DFT results

According to DFT-r2SCAN, BiSb3S4O4 (space group Amm2) (remark: doubtful: the cell and its end members may not have kept one structure) has a mixing enthalpy with respect to I4/mmm BiSO and I4/mmm SbSO of -7.285 meV per atom.